[r2SCAN on HSE06 geometries] monoclinic hafnium oxide (space group P2_1/c), nearest-neighbor Mg_Hf–Cu_i pair, charge 0, spin 1/2, about C1 symmetry, nucleus: Cu with 4 O at 1.90 to 1.95 Å, 1 Mg at 2.46 Å and 1 Hf at 2.65 Å, part of the defect and with the most spin (remark: transition-metal guests' couplings missed their lab check; the orbital term is left out, and may be large): anisotropic part (A∥ − A_iso)/2 of the ⁶³Cu hyperfine interaction = -233 MHz
[DD-PBE0 on HSE06 geometries] ZnO (zinc oxide), nearest-neighbor Cu_Zn–Li_Zn pair, charge -1, spin 1/2, about Cs symmetry, nucleus: Cu with 4 O at 1.86 to 2.02 Å, part of the defect and with the most spin (remark: transition-metal guests' couplings missed their lab check; the orbital term is left out, and may be large): anisotropic part (A∥ − A_iso)/2 of the ⁶³Cu hyperfine interaction = 294 MHz